r2SCAN on HSE06 geometries predicts that an O-for-N substitution paired with a Ge-for-Si substitution in beta-trisilicon tetranitride (0 charge state, spin-1/2, at the N site with 3 Si neighbors at an average distance of 1.73 Å, near-Cs symmetry) (remark: this charge is never the stable one) has a combined contribution of all germanium atoms to the net spin magnetisation of 0.51 electrons, a combined contribution of all nitrogen atoms to the net spin magnetisation of 0.46 electrons, a combined contribution of all oxygen atoms to the net spin magnetisation of 0.00 electrons and a combined contribution of all silicon atoms to the net spin magnetisation of 0.03 electrons. r2SCAN+rVV10 predicts that a free-standing Hf0.5Zr0.5O2 slab (parent phase: polar orthorhombic Pca21, orientation: (011), cation layers: 8) (polar along c, Hf and Zr ordered in alternate layers, after adsorption of 3 HCl on each face of the 37 Å² cell) (remark: not checked against measurements; it may have no barrier to the lower form; only metastable) has an average cation–OH bond length for 3-fold coordinated OH on the negative polar surface of 2.27 Å and an avg. Bader partial charge of OH (bound to 3 cations, negative polar surface) of -0.71 e. scalar-relativistic r2SCAN predicts that the scandium–rhodium neutral-atom pair in isolation (lowest unrestricted SCF solution located) has a S² expectation value at an internuclear distance of 0.6 Å of 2.01, a S² expectation value at an internuclear distance of 0.7 Å of 0.00, a S² expectation value at an internuclear distance of 0.8 Å of 0.00, a S² expectation value at an internuclear distance of 0.9 Å of 0.00, a S² expectation value at an internuclear distance of 1 Å of 0.00 and a S² expectation value at an internuclear distance of 1.1 Å of 0.00. a collision-limit estimate on ωB97M-V//PBE0-D3(BJ) predicts that the gas-phase reaction Ru(CO)4(PEt3) → Ru(CO)4 + PEt3 (remark: not checked against measurements) has a log₁₀ of the upper-bound high-pressure-limit rate coefficient in s⁻¹ at 200 °C of -1.6, a log₁₀ of the upper-bound high-pressure-limit rate coefficient in s⁻¹ at 300 °C of 2.2 and a log₁₀ of the upper-bound high-pressure-limit rate coefficient in s⁻¹ at 400 °C of 4.8. B2GP-PLYP-D3(BJ)//ωB97X-D3(BJ) gives e + SbH2(SiH3) → SiH3 + SbH2+ + 2e (dissociative ionization, gas phase) (remark: not checked against measurements) a minimum energy thermochemically required for the reaction at 0 K of 11.05 eV. ωB97X-D3(BJ) gives gaseous AlBr2⁻ (singlet, anion of: aluminium dibromide) a harmonic vibrational wavenumber (mode 1 of 3, in increasing order) of 90 cm-1, a harmonic vibrational wavenumber (mode 2 of 3, in increasing order) of 278 cm-1 and a harmonic vibrational wavenumber (mode 3 of 3, in increasing order) of 299 cm-1. ωB97M-V/SMD//B3LYP-D4 gives Si-O cleavage by aqueous HO2⁻ (O-O bond preserved) in a Si(OSiH3)2F-OSiH3 cluster representing SiO2 (3 additional explicit H₂O, etchant at 1 mol L⁻¹, associative reaction path) (remark: this method missed its lab check) a gas-phase electronic component of the free-energy barrier at 25 °C of 61.2 kJ/mol, a solvation part of ΔG_act (continuum model, T = 25 °C) of 15.2 kJ/mol, a zero-point component ΔE_ZPE of the Gibbs activation energy at 25 °C of -7.5 kJ/mol, a thermal enthalpy component of the free energy barrier at 25 °C of -0.1 kJ/mol and an entropy correction (-TΔS) to the Gibbs activation energy at 25 °C of 1.0 kJ/mol. r2SCAN+rVV10 gives a C atom (in C7H5O2Ru; bonded to O and Ru; one of 2 alike) of the adsorbed product of the step O-H* + RuCpEt(CO)2 → O-Ru(C5H5)(CO)2* + C2H6 on α-cristobalite SiO2(101) with 4.9 Q³ silanols/nm² (adsorbed at an areal density of 0.61/nm²) (remark: the product may have lower forms) an interatomic distance between bonded C and O atoms of 1.14 Å, an interatomic distance between bonded C and Ru atoms of 1.87 Å and a z coordinate relative to the highest non-hydrogen atom of the slab without adsorbate of 1.2 Å. ωB97M-V//r2SCAN+rVV10 gives the reaction Li* + pyridine(g) → Li(py)* (py = pyridine) at a top Li atom (originally bonded to 5 F) on (100) LiF surface (simulation cell with a 1.18 nm² cross-section parallel to the surface) (remark: not checked against measurements) a reaction energy of ligand uptake of -0.50 eV. HSE06 hybrid DFT predicts that an Ag-for-Sc substitution in ordered Sc0.125Al0.875N (Cm) (ordered compound, μi set to the pure elements) (remark: a hybrid suits this metal reservoir poorly; not checked against measurements) has a formation energy at the VBM for charge state -2 of 13.15 eV. r2SCAN meta-GGA predicts that an O atom (bonded to 1 Ga and 2 Zn; 2.51 Å from the defect) at an O vacancy holding one H (charge +1; as H on metal; the missing O was bonded to 1 In, 2 Ga and 1 Zn; nearest metals Ga at 1.8 Å, Ga at 2.1 Å, In at 2.2 Å, Zn at 2.4 Å and Zn at 3.6 Å) in non-crystalline In–Ga–Zn oxide with [In]:[Ga]:[Zn] = 1:2:1 (remark: such values missed their lab check; a learned potential made the glass) has a nuclear quadrupole coupling constant C_Q of ¹⁷O of 4.20 MHz and a quadrupolar asymmetry of 0.22. ωB97M-V//ωB97X-D3(BJ) gives the gas-phase dissociation RhCp(CO)(PF3) → Rh(CO)(PF3) + Cp (remark: not checked against measurements) a BDE(0 K) of 3.78 eV. r2SCAN+rVV10 gives the reaction O-H* + AlEt3 → O-AlEt2* + C2H6 (first ligand exchange) on amorphous Ta2O5 surface with an OH density of 4.7 nm⁻² (cell cross-section 1.27 nm² parallel to the surface) (remark: not checked against measurements; one patch of a glass that a learned potential made) a ΔE_ads before reaction (negative if bound) of -2.00 eV, a reaction energy after desorption of the gaseous product, relative to the separated reactants of -3.37 eV, a ΔE_rxn from the separated reactants to the separated products, at the most favourable site found of -3.60 eV and a reaction energy from separated reactants to adsorbed products, before desorption of -2.77 eV. r2SCAN+rVV10 gives w-GaN:In with In at 16.7% of cation sites ((0001) film, εxx = εyy = +2%, single SQS cell (Ga40In8N48)) a mean basal-plane Born effective charge of Ga (⊥ c) of 2.70 e, a mean Z*∥(Ga), parallel to c of 2.79 e, a mean basal-plane Born effective charge of In (⊥ c) of 2.78 e, a mean Z*∥(In), parallel to c of 2.99 e, a mean basal-plane Born effective charge of N (⊥ c) of -2.71 e and a mean Z*∥(N), parallel to c of -2.83 e. rev-vdW-DF2//r2SCAN+rVV10 predicts that the reaction Y* + 3 F* + H2(g) → Y vacancy + YHF2(g) + HF(g) at a top Y atom (originally bonded to 8 F) on YF3(010) (1.66 nm² cell) (remark: r2SCAN+rVV10 missed its lab check on which materials etch) has an overall reaction energy per removed atom of 7.96 eV. r2SCAN on r2SCAN+rVV10 geometries predicts that a surface O atom (bonded to H and 2 Hf; 0.3 Å below the adsorbate-free surface's top heavy atom) beside the adsorbed product of the step O-H* + SiMe3(NMe2) → O-SiMe3* + HNMe2 on surface-hydroxylated m-HfO2(-111) (2.3 OH_t and 2.3 OH_br per nm²) (adsorbed at an areal density of 0.76/nm²) (remark: the product may have lower forms) has a ground-state Bader charge of O of -1.32 e and a q_Bader(O) with the core hole (hole charge included) of -0.82 e.